Simulation summary

gas-phase reaction InMeCl2 → InMeCl + Cl | a collision-limit estimate on CCSD(T)//PBE0-D3(BJ) (remark: not checked against measurements) | upper-bound log10 k(p→∞) at 200 °C, with k in s⁻¹: -24.5 | upper-bound log10 k(p→∞) at 300 °C, with k in s⁻¹: -17.2 | upper-bound log10 k(p→∞) at 400 °C, with k in s⁻¹: -12.0
gas-phase reaction MoMe5 → MoMe4 + Me | a collision-limit estimate on ωB97M(2)//PBE0-D3(BJ) (remark: not checked against measurements) | upper-bound log10 k(p→∞) at 200 °C, with k in s⁻¹: 2.4 | upper-bound log10 k(p→∞) at 300 °C, with k in s⁻¹: 5.1 | upper-bound log10 k(p→∞) at 400 °C, with k in s⁻¹: 7.0
the gas-phase reaction Rh(EtCp)(CO)2 → Rh(CO)2 + EtCp | a collision-limit estimate on ωB97M(2)//PBE0-D3(BJ) (remark: not checked against measurements; far from the other functionals) | upper-bound log10 k(p→∞) at 200 °C, with k in s⁻¹: -24.6 | upper-bound log10 k(p→∞) at 300 °C, with k in s⁻¹: -16.7 | upper-bound log10 k(p→∞) at 400 °C, with k in s⁻¹: -11.1
the gas-phase reaction ZrCpH3 → ZrCpH2 + H | a collision-limit estimate on CCSD(T)//PBE0-D3(BJ) (remark: not checked against measurements) | upper-bound log10 k(p→∞) at 200 °C, with k in s⁻¹: -17.8 | upper-bound log10 k(p→∞) at 300 °C, with k in s⁻¹: -11.8 | upper-bound log10 k(p→∞) at 400 °C, with k in s⁻¹: -7.6